Simulation summary

crystal; space group; system; method; ⁶⁹Ga quadrupole coupling constant [MHz]; ∫(ρ↑ − ρ↓) dV over the atom's Voronoi cell [electrons]
wurtzite GaN; P63mc; Fe on Ga's site next to interstitial F, charge -1, spin 5/2, about Cs symmetry, nucleus: Ga with 4 N at 1.91 to 1.95 Å, 3.2 Å from the atom with the most spin, mean of 2 alike; DD-PBE0 on HSE06 geometries; -7.69; 0.007